First-principles data

optB88-vdW//rev-vdW-DF2 predicts that CHCO* on Rh(100) (remark: the same calculation in rev-vdW-DF2 missed its lab check) has a reaction energy to form it from the gases CH$_{4}$, H$_{2}$O and H$_{2}$ of 2.15 eV.
rev-vdW-DF2 gives CHCCHCHC adsorbed on Ir(100) (remark: this method missed its lab check) a ΔE$_{form}$ (ref. CH$_{4}$(g) and H$_{2}$(g)) of 3.89 eV.